Ta5VSn2 in P-4m2, In substituting for Sn, 1 in 8 | r2SCAN+SOC | electronic DOS in a window of about ±0.4 eV centered on the Fermi energy 1.047 states/eV per atom
orthorhombic YSc2PtGa3Ge2 in Amm2, (010) facet, 17.8 Å film | MS-B86bl (remark: doubtful: it includes the strain energy of another functional's geometry) | E_surf 0.92 J m⁻²
La6RhCo2 in P-31m, Zr substituting for La, 1 in 18 | HSEsol | electronic DOS in a window of about ±0.4 eV centered on the Fermi energy 0.740 states/eV per atom
orthorhombic BaCu3O4 in Cmmm, Sb-for-Cu substitution (site 2 of 2), 1 in 12 | r²SCAN (remark: doubtful: the moment doesn't fit the electron count, so bands are partly filled on this k-mesh) | total spin moment ms of the cell 3.653 μ_B | maximum site-projected spin moment 0.569 μ_B
Ni2V2O7 in C2/c | HSE (remark: not the ground state) | computed bandgap energy 3.50 eV
monoclinic Zr3CoBi in P21/m, (010) facet, 7.9 Å film | r²SCAN | mean nearest-neighbor separation 2.548 Å | z_max − z_min of the slab's atomic positions 6.395 Å | minimum distance between any two atoms 2.219 Å
In5GaSb6 in Pmm2, Sn substituting for In (site 1 of 3), 1 in 20 | r²SCAN (remark: doubtful) | energy of substitution 0.75 eV
CsCl2 in I4/mmm | r2SCAN+SOC | E_f -1.58 eV per atom
Zr2V3Ir in P63/mmc | r2SCAN+SOC (remark: doubtful: it includes the strain energy of another functional's geometry) | E_f -0.46 eV per atom
La3Pt2NiZnSn2 in Amm2, (010) surface, 12.9 Å film | HSEsol | work function 2.64 eV
hexagonal SrHOI in P63mc | MACE-MPA-0 (machine-learned potential) | elastic modulus C44 4.85 GPa | νH 0.362 | polycrystalline longitudinal sound velocity 3.383 km s⁻¹ | polycrystalline transverse sound velocity 1.574 km s⁻¹ | elastic-constant Debye temperature TD 184.6 K
trigonal SnGe2Te3 in P3m1, sheet, 1 layer | rVV10 | energy of cleavage 0.93 J m⁻²